Computed values

We ran GGA-PBEsol on TaCuAl10 [R-3] (uniaxial strain ε = +1% along [0001]) and found that its density of electronic states g(E) within roughly 0.4 eV on either side of the Fermi level is 0.436 states/eV per atom, its E_strain is 0.641 meV atom⁻¹ and its uniaxial normal stress (compression negative) is 1.222 GPa. We ran SevenNet-0 (machine-learned potential) on α-vanadia [Pmmn] (+3% (100) biaxial strain, out-of-plane dimension fixed) (remark: doubtful: it relaxed to a cell whose proportions differ from the given one's by over 8%) and found that its E_strain is 7.258 meV atom⁻¹ and its mean biaxial stress (tension positive) is 2.587 GPa. We ran r2SCAN+rVV10 on a sheet of Li3Ga2FeS6 (remark: not the ground state) and found that its net magnetic moment μ is 0.42 Bohr magnetons per atom. We ran GGA-PBE on cubic Laves phase yttrium dialuminide and found that its V/N is 20.3 Å3/atom.